Computed values

crystal & space group & system & method & remark & result \\
\hline
tetragonal Pb2 Pd1 & I4/mcm & gallium atom occupying a lead lattice site, on 1 of 16 sublattice sites & r2SCAN & - & near-Fermi-level density of states (DOS, window half-width ≈ 0.4 eV) 0.457 states/eV per atom \\
hexagonal Bi1 Mn2 Sb1 & P-6m2 & - & PBE & - & ΔE$_{f}$ 0.1 eV per atom \\
epsilon-tungsten semicarbide & - & nitrogen atom occupying a carbon lattice site (site 2 of 2), on 1 of 9 sublattice sites & PBE & - & near-Fermi-level density of states (DOS, window half-width ≈ 0.4 eV) 0.557 states/eV per atom \\
monoclinic Mo5 N8 W3 & Cm & neutral nitrogen vacancy defect (site 3 of 6), 32-atom cell, chemical potentials of the pure elements & r2SCAN & - & ΔE$_{f}$ 2.2 eV \\
orthorhombic Co1 Ni2 Si6 & Immm & (100)-oriented surface, 7.6 Å slab & r2SCAN+rVV10 & - & γ$_{surf}$ 1.8 J m⁻² \\
tetragonal As2 Bi3 Ga1 In4 & I-4m2 & (100)-oriented surface, 6.9 Å slab & LDA & - & workfunction 4.5 eV \\
monoclinic Mo1 S4 W1 & Cm & - & LDA & doubtful: it includes the strain energy of another functional's geometry & ΔE$_{f}$ -1.1 eV per atom \\
FeB-type HfSi & Pnma & neutral Si interstitial, 32-atom cell & r2SCAN & - & maximum atomic displacement in the host lattice 0.315 angstrom \\